DFT results

r²SCAN+rVV10 shifted to the HSE06 gap gives Li3Tl3MgBr8 (space group R-3m) a static refractive index n(0) of 2.01, a high-frequency dielectric constant of 4.03, a n(589 nm) of 2.08, a static electronic birefringence of 0.126, a Δn at 589 nm of 0.148 and a V_d of 19. r²SCAN+U gives Cs2VF6 (space group Immm) a cell volume per atom of 20.2 Å³ per atom.